Within rigid-ion Morse (force field), Al2O3 [#36] (under biaxial strain of +3% in the (001) plane, other dimensions fixed) is found to have an energy relative to the unstrained cell of 11.59 meV/atom and a mean in-plane stress, positive in tension of 5.451 GPa.
Within DFT (r2SCAN), Sc3Sb2S [#164] is found to have a volume of 22.7 Å³/atom.
Within evGW@r2SCAN, BiAlO3 [#99] is found to have a computed band gap of 3.10 eV.
Within DFT (r2SCAN), A15 Nb3Te is found to have a Poisson's ratio (Hill average) of 0.277, a longitudinal speed of sound in a polycrystal of 5.737 km/s, a transverse speed of sound in a polycrystal of 3.186 km/s and an elastic Debye temperature of 401.0 K.